Crystal & Space group & experiment & Functional & Result \\
\hline
Y$_2$ZnSe$_4$ & Fd$\bar{3}$m & - & r2SCAN+rVV10 & density 5.00 g/cm³; energy above competing phases 47 meV/atom; cohesive energy 4.78 eV/atom \\
WSe2 & C2/m & WSe2 (P63/mmc): density 9.2 g/cm³, cohesive energy 5.13 eV per atom (heats of formation) & r2SCAN+rVV10 & density 8.86 g/cm³; energy above competing phases 96 meV/atom; cohesive energy 5.12 eV/atom; states at Fermi level 0.14 per eV per atom \\
MgCr$_2$O$_7$ & R$\bar{3}$ & - & r2SCAN+rVV10 & density 2.53 g/cm³; energy above competing phases 18 meV/atom; cohesive energy 4.97 eV/atom \\
NaAlGe & P4/nmm & - & r2SCAN+rVV10 & density 3.26 g/cm³; cohesive energy 3.23 eV/atom; states at Fermi level 0.097 per eV per atom \\
Ni$_5$Te$_4$ & Pmm2 & - & r²SCAN & density 7.77 g/cm³; energy above competing phases 0 meV/atom; cohesive energy 3.77 eV/atom; states at Fermi level 0.56 per eV per atom \\
Sb2O2(CO3) & Cc & - & r2SCAN+rVV10 & density 4.71 g/cm³; cohesive energy 4.82 eV/atom \\
Zn$_2$P$_2$Se$_6$ & C2/m & - & vdW-DF3-opt2 & density 4.84 g/cm³; energy above competing phases 17 meV/atom \\
Hf$_2$GaSb$_3$ & P$\bar{4}$m2 & - & r2SCAN+rVV10 & density 10.03 g/cm³; energy above competing phases -34 meV/atom; cohesive energy 4.67 eV/atom; states at Fermi level 0.33 per eV per atom \\
RhZn$_2$ & P4/mmm & - & r²SCAN & density 7.88 g/cm³; cohesive energy 3.15 eV/atom; states at Fermi level 0.263 per eV per atom \\
Nd$_2$PbC & P6$_3$/mmc & - & r²SCAN & density 8.12 g/cm³; states at Fermi level 0.619 per eV per atom \\
LuIn$_8$P$_9$S$_{36}$ & I$\bar{4}$ & - & r2SCAN+rVV10 & density 3.21 g/cm³; energy above competing phases 25 meV/atom; cohesive energy 3.66 eV/atom \\
CaYCo$_4$B$_4$ & P4/mmm & - & r²SCAN & density 5.61 g/cm³; energy above competing phases 3 meV/atom; cohesive energy 5.42 eV/atom; states at Fermi level 0.32 per eV per atom \\